Simulation summary

The reaction O-BCl(OH)* + H2O → O-B(OH)2* + HCl (co-reactant's ligand exchange; following O-H* + BCl3 → O-BCl2* + HCl and then O-BCl2* + H2O → O-BCl(OH)* + HCl; the grafted B is bonded to one O of the surface) on (101) surface of α-cristobalite SiO$_2$ with 4.9 Q³ silanols per nm² (periodic cell with a 1.63 nm² cross section) was studied in transition-state theory on HSE06-D3(BJ)//r²SCAN+rVV10 (remark: r2SCAN+rVV10 missed its lab check on barriers), where its log10 of the rate of crossing the barrier in s⁻¹ (from the gas at 1 Torr, per free site, 100 °C) equals 5.0, its log10 of the rate of crossing the barrier in s⁻¹ (from the gas at 1 Torr, per free site, 200 °C) equals 4.2, its log10 of the rate of crossing the barrier in s⁻¹ (from the gas at 1 Torr, per free site, 300 °C) equals 3.7, its log10 of the rate of crossing the barrier in s⁻¹ (from the gas at 1 Torr, per free site, 400 °C) equals 3.4, its log10 of the rate constant of crossing the barrier in s⁻¹ (from the adsorbed state, 100 °C) equals 7.0 and its log10 of the rate constant of crossing the barrier in s⁻¹ (from the adsorbed state, 200 °C) equals 8.1.
The reaction Si-H* + Si2Cl6 → Si-Si(SiCl3)Cl2* + HCl (ligand exchange on a hydrogen-ended surface; SiCl3 = trichlorosilyl) on Si(110) with each surface Si atom capped by one hydrogen atom (periodic cell with a 1.25 nm² cross section) was studied in transition-state theory on rev-vdW-DF2//r²SCAN+rVV10 (remark: not checked against measurements), where its log10 of the rate of crossing the barrier in s⁻¹ (from the gas at 1 Torr, per free site, 100 °C) equals -25.1, its log10 of the rate of crossing the barrier in s⁻¹ (from the gas at 1 Torr, per free site, 200 °C) equals -19.7, its log10 of the rate of crossing the barrier in s⁻¹ (from the gas at 1 Torr, per free site, 300 °C) equals -16.1, its log10 of the rate of crossing the barrier in s⁻¹ (from the gas at 1 Torr, per free site, 400 °C) equals -13.6, its log10 of the rate constant of crossing the barrier in s⁻¹ (from the adsorbed state, 100 °C) equals -17.7 and its log10 of the rate constant of crossing the barrier in s⁻¹ (from the adsorbed state, 200 °C) equals -11.3.
The reaction Ge-H* + ZrCl4 → Ge-ZrCl3* + HCl (ligand exchange on a hydrogen-ended surface) on H-passivated Ge(100)-(2×1), each dimer atom bonded to one H (1.28 nm² slab cell) was studied in transition-state theory on ωB97M-V//r²SCAN+rVV10 (remark: not checked against measurements; the products lie above the transition state), where its log10 of the rate of crossing the barrier in s⁻¹ (from the gas at 1 Torr, per free site, 100 °C) equals -11.5, its log10 of the rate of crossing the barrier in s⁻¹ (from the gas at 1 Torr, per free site, 200 °C) equals -8.7, its log10 of the rate of crossing the barrier in s⁻¹ (from the gas at 1 Torr, per free site, 300 °C) equals -6.8, its log10 of the rate of crossing the barrier in s⁻¹ (from the gas at 1 Torr, per free site, 400 °C) equals -5.5, its log10 of the rate constant of crossing the barrier in s⁻¹ (from the adsorbed state, 100 °C) equals -8.6 and its log10 of the rate constant of crossing the barrier in s⁻¹ (from the adsorbed state, 200 °C) equals -4.0.